DFT results

[r²SCAN] Ga7AlAs8 (F-43m), W on Ga's site, an ordered alloy, on the 4a site with 4 As neighbours at a mean 2.46 Å (remark: the spin is unsure): unpaired electrons (charge +1) = 2, unpaired electrons (charge -1) = 0.0, local moment on the W atom (charge +1, in its PAW sphere) = 1.56 μB
[r²SCAN] Cu2O (Pn-3m), Re on Cu's site (remark: the spin is unsure): unpaired electrons (charge +1) = 5, unpaired electrons (charge 0) = 4, unpaired electrons (charge -1) = 3, local moment on the Re atom (charge +1, in its PAW sphere) = 3.24 μB, local moment on the Re atom (charge 0, in its PAW sphere) = 2.62 μB, local moment on the Re atom (charge -1, in its PAW sphere) = 2.32 μB
[r2SCAN+rVV10] hexagonal CdS, point defect Re_Cd (remark: the spin is unsure): unpaired electrons (charge +3) = 2, unpaired electrons (charge +2) = 1, unpaired electrons (charge +1) = 0.0, local moment on the Re atom (charge +3, in its PAW sphere) = 1.34 μB, local moment on the Re atom (charge +2, in its PAW sphere) = 0.71 μB
[r²SCAN] ordered Mg0.125Zn0.875Se (F-43m, No. 216), point defect Ge_Mg, alloy with ordered site occupancies: unpaired electrons (charge +2) = 0.0, unpaired electrons (charge +1) = 1, unpaired electrons (charge 0) = 0.0, local moment on the Ge atom (charge +1, in its PAW sphere) = 0.17 μB
[r²SCAN] ordered Ga0.75Al0.25P (P-43m, No. 215), point defect Ge_Ga, alloy with ordered site occupancies: unpaired electrons (charge +1) = 0.0, unpaired electrons (charge 0) = 1, local moment on the Ge atom (charge 0, in its PAW sphere) = 0.09 μB
[r²SCAN] YAl3N4 (Cm, No. 8), point defect Nb_Y, alloy with ordered site occupancies (remark: the spin is unsure): unpaired electrons (charge +2) = 0.0, unpaired electrons (charge +1) = 1, local moment on the Nb atom (charge +1, in its PAW sphere) = 0.62 μB
[r2SCAN+rVV10] GaAlSb2 (P-4m2), interstitial P, an ordered alloy (remark: the spin is unsure; a lower state may be missing): unpaired electrons (charge +1) = 0.0, unpaired electrons (charge 0) = 1, unpaired electrons (charge -1) = 0.0, local moment on the P atom (charge 0, in its PAW sphere) = 0.07 μB
[r²SCAN] wurtzite BeO, point defect Au_i (remark: the spin is unsure; a lower state may be missing): unpaired electrons (charge +4) = 1, unpaired electrons (charge +3) = 0.0, unpaired electrons (charge +2) = 1, unpaired electrons (charge +1) = 0.0, local moment on the Au atom (charge +4, in its PAW sphere) = 0.37 μB, local moment on the Au atom (charge +2, in its PAW sphere) = 0.47 μB